{"compound": "Cl-terminated Ge(001)-(2×1)", "system": "reaction GeH4(g) + Cl* → GeH3* + HCl(g) (exchange with a surface group; the two bonds swap partners) at a surface Sn atom next to Ge, surface cell area 2.56 nm²", "method": "r2SCAN+rVV10", "Ge-Sn distance at the transition state (a bond that the reaction forms) [Å]": 2.96, "H-Cl distance at the transition state (a bond that the reaction forms) [Å]": 1.94, "Ge-H distance at the transition state (a bond that the reaction breaks) [Å]": 1.72, "Sn-Cl distance at the transition state (a bond that the reaction breaks) [Å]": 3.29, "lower bound on the transition state's imaginary frequency [cm-1]": 435}